Crystal	Case	Functional	Remark	Result
polar-oriented GaN with Si3N4 overlayers	Ga atom (bonded to 1 H at 1.61 Å and 3 N at 1.95 to 1.97 Å; 0.6 Å into the GaN from the interface at the Ga face (0001) of GaN) in a stack	PBEsol ΔSCF on HSE06 geometries	atoms' shifts narrowly missed their lab check; one small model of the interface	Ga 2p XPS peak shift toward higher binding energy from the average position inside the GaN -0.06 eV; Ga 2p core-level shift in the initial-state approximation, referenced to the mean line inside the GaN 0.03 eV; total minus initial-state Ga 2p core-level shift (both relative to the mean line inside the GaN) -0.09 eV
InGaZnO4 in the amorphous state	Ga atom (with a share of the trapped electrons; neighbours O at 1.89, 1.89 and 1.91 Å; nearest metal Zn at 2.40 Å; 2.42 Å from the defect) at an O vacancy holding one H (charge -1; as H on metal; the missing O was bonded to 2 Ga and 2 Zn; nearest metals Zn at 2.0 Å, Ga at 2.0 Å, Zn at 2.0 Å, Ga at 2.4 Å and Zn at 3.3 Å)	LAK ΔSCF on r2SCAN geometries	not checked against measurements; a learned potential made the glass; metals trap two of the electrons, and in HSE06 such forms are almost never as stable as charge +1; without the cell's charged background, about 0.2 eV higher per unit of positive charge	Ga 2p chemical shift in binding energy, referenced to the average of all Ga sites in the defect-free film -0.63 eV
a-In-Ga-O (cation ratio In:Ga = 1:5)	Ga atom (neighbours O at 1.86, 1.87 and 1.89 Å; H at 1.64 Å; nearest metal Ga at 3.22 Å; 1.64 Å from the defect) at an O vacancy holding two H (charge +2; as one H on metal and a hydroxyl; the missing O was bonded to 1 In and 3 Ga; nearest metals Ga at 1.9 Å, Ga at 2.2 Å, Ga at 2.3 Å, In at 2.5 Å and Ga at 3.6 Å)	r2SCAN ΔSCF	not checked against measurements; a learned potential made the glass; without the cell's charged background, about 0.2 eV higher per unit of positive charge	Ga 2p chemical shift in binding energy, referenced to the average of all Ga sites in the defect-free film 0.49 eV
a-Ga-Zn-O (cation ratio Ga:Zn = 2:1)	Ga atom (with a share of the trapped electrons; neighbours O at 1.84, 1.93 and 1.99 Å; nearest metal Ga at 2.61 Å; 1.45 Å from the defect) at an O vacancy (charge 0; the missing O was bonded to 3 Ga; nearest metals Ga at 1.4 Å, Ga at 1.6 Å, Ga at 2.3 Å, Ga at 3.4 Å and Zn at 3.4 Å)	HSE06 ΔSCF on r2SCAN geometries	not checked against measurements; a learned potential made the glass	Ga 2p chemical shift in binding energy, referenced to the average of all Ga sites in the defect-free film -0.35 eV
a-In-Ga-O (cation ratio In:Ga = 1:2)	Ga atom (neighbours O at 1.85, 1.86 and 1.86 Å; H at 1.53 Å; nearest metal Ga at 2.94 Å; 1.53 Å from the defect) at interstitial H (charge -1; as H on metal; nearest metals Ga at 1.5 Å, Ga at 2.1 Å, In at 2.8 Å, Ga at 2.8 Å and In at 2.9 Å)	HSE06 ΔSCF on r2SCAN geometries	not checked against measurements; a learned potential made the glass; usually not the lowest form at this charge; without the cell's charged background, about 0.2 eV higher per unit of positive charge	Ga 2p chemical shift in binding energy, referenced to the average of all Ga sites in the defect-free film -0.43 eV
Ga2O3 in the amorphous state	Ga atom (with a share of the trapped electrons; neighbours O at 1.88, 1.96, 1.97 and 2.18 Å; nearest metal Ga at 2.41 Å; 3.43 Å from the defect) at interstitial H (charge -1; as a hydroxyl; nearest metals Ga at 2.2 Å, Ga at 2.7 Å, Ga at 3.0 Å, Ga at 3.2 Å and Ga at 3.3 Å)	r2SCAN ΔSCF	not checked against measurements; a learned potential made the glass; metals trap two of the electrons, and in HSE06 such forms are almost never as stable as charge +1; includes a lasting rearrangement of the glass; without the cell's charged background, about 0.2 eV higher per unit of positive charge	Ga 2p chemical shift in binding energy, referenced to the average of all Ga sites in the defect-free film -0.83 eV
gallium(III) arsenide	H_{i}-Si_{As} pair, charge 0, atom: Ga with 1 Si at 2.38 Å and 3 As at 2.46 Å, 2.4 Å from the defect	PBEsol ΔSCF on r2SCAN geometries	such values missed their lab check, which had only other elements; one k-point can split like atoms by about 0.3 eV	Ga 2p core-level shift relative to the perfect crystal -0.26 eV
pseudomorphic Al0.25Ga0.75N/GaN(0001)	Ga atom (bonded to 3 N at 1.96 to 2.00 Å; 1.9 Å from the defect's centre; 1.6 Å into the GaN from the interface at the N face (000-1) of GaN) at an N vacancy (charge 0; spin moment 1 μB; 0.9 Å into the GaN from the interface at the N face (000-1) of GaN) in a stack	PBEsol ΔSCF on HSE06 geometries	atoms' shifts narrowly missed their lab check; one small model of the interface; the alloy is an ordered stand-in; the mean of any spin-split line	Ga 2p XPS chemical shift relative to the average binding energy inside defect-free GaN -0.26 eV